First-principles data

a single V adatom on W(110) by RPBE (remark: the same calculation in r2SCAN+rVV10 missed its lab check on barriers; functionals disagree on its spin) → lowest-barrier direction's hop activation energy 0.566 eV
Ir adatom on Mo(100) by r²SCAN+rVV10 (remark: this method missed its lab check on barriers; the slab's magnetism may be an artefact) → lowest-barrier direction's hop activation energy 1.284 eV, adatom–surface atom exchange barrier, E_ex 1.099 eV
isolated Pd adatom on clean β-Si3N4(0001) by r²SCAN+rVV10 (remark: this method missed its lab check on barriers; the surface is metastable, as it has a lower form) → lowest-barrier direction's hop activation energy 2.177 eV
Fe adatom on Cu(100) by r²SCAN+rVV10 (remark: this method missed its lab check on barriers) → lowest-barrier direction's hop activation energy 0.547 eV, adatom–surface atom exchange barrier, E_ex 0.826 eV
Hf/θ-TaN(0001) (single adatom, clean Ta-terminated surface) by rev-vdW-DF2 (remark: the same calculation in r2SCAN+rVV10 missed its lab check on barriers) → lowest-barrier direction's hop activation energy 0.217 eV
Mg adatom on Ta(110) by PBEsol (remark: the same calculation in r2SCAN+rVV10 missed its lab check on barriers) → lowest-barrier direction's hop activation energy 0.116 eV
isolated W adatom on H-terminated Si(100)-(2×1) (one H per dimer atom) by PBEsol (remark: the same calculation in r2SCAN+rVV10 missed its lab check on barriers; the adatom is metastable, as it's lower once it enters or rearranges the surface; it may sink or react before it hops; it lies within the top layers, so is no ordinary adatom; it has partly or wholly broken a bond of the surface; assumes that the spin changes freely along the path) → lowest-barrier direction's hop activation energy 1.207 eV
isolated Ag adatom on Rh(111) under 1.5% biaxial compressive strain by PBEsol (remark: not checked against measurements) → lowest-barrier direction's hop activation energy 0.085 eV
a single Mn adatom on bare NiSi(010), in the setting Pnma, whose b is the shortest axis by r²SCAN+rVV10 (remark: this method missed its lab check on barriers; the thin slab distorts; the surface is metastable, as it has a lower form) → lowest-barrier direction's hop activation energy 0.816 eV
a single Ta adatom on Pt(100) by RPBE (remark: the same calculation in r2SCAN+rVV10 missed its lab check on barriers; the adatom is metastable, as it's lower once it enters or rearranges the surface) → lowest-barrier direction's hop activation energy 2.017 eV, adatom–surface atom exchange barrier, E_ex 0.046 eV
S adatom on Ti(0001) by PBEsol (remark: the same calculation in r2SCAN+rVV10 missed its lab check on barriers; the program warned about an electronic state) → lowest-barrier direction's hop activation energy 0.244 eV
Cl adatom on Ni(100) by RPBE (remark: the same calculation in r2SCAN+rVV10 missed its lab check on barriers) → lowest-barrier direction's hop activation energy 0.122 eV
individual Ru adatom on Ag(111) at +1.5% (tensile) in-plane biaxial strain by PBEsol (remark: not checked against measurements) → lowest-barrier direction's hop activation energy 0.036 eV